First-principles data

Task: estimate the r2SCAN+SOC result for Ag<sub>2</sub>Pt<sub>5</sub>Mg [I4/mmm].
Answer: density of states N(E) averaged over approximately E<sub>F</sub> ± 0.2 eV 0.725 states/eV per atom

Q: What does r2SCAN give for ordered Ga<sub>0.6</sub>Al<sub>0.4</sub>P<sub>0.6</sub>Sb<sub>0.4</sub> [R3m]?
A: The density of states N(E) averaged over approximately E<sub>F</sub> ± 0.4 eV is 0.031 states/eV per atom.

Q: What does r2SCAN give for a CdPb<sub>4</sub>Te<sub>5</sub>(100) slab [C2/m] (7.7 Å thick film)?
A: The surface energy γ is 0.40 J m-2.

Task: estimate the r2SCAN result for Ti substituting for V in AlVO4 [F-43m] (25% Ti).
Answer: total spin magnetic moment of the cell 1 μ_B and maximum atom-resolved spin moment 0.174 μ_B

Q: What does r2SCAN give for a EuCsS<sub>2</sub>(11-20) slab [R-3m] (8.3 Å thick film)?
A: The VBM depth below vacuum is 4.41 eV.

Task: estimate the r2SCAN+D3(BJ) result for a sheet of Sb4SSeTe4 [Cm] (1 layer).
Answer: cleaving energy 0.35 J m-2

Q: What does r2SCAN give for a Se dopant on a P site (next to 1 Al and 3 In) in ordered In<sub>0.25</sub>Al<sub>0.75</sub>P<sub>0.5</sub>As<sub>0.5</sub> [P3m1] (1-in-18 replacement) (remark: doubtful)?
A: The total spin magnetic moment of the cell is 0.444 μ_B and the maximum atom-resolved spin moment is 0.007 μ_B.

Task: estimate the r2SCAN result for Pt<sub>3</sub>SSe<sub>3</sub>Te<sub>2</sub> [Cm] (remark: doubtful: it includes the strain energy of another functional's geometry).
Answer: formation enthalpy -0.40 eV/atom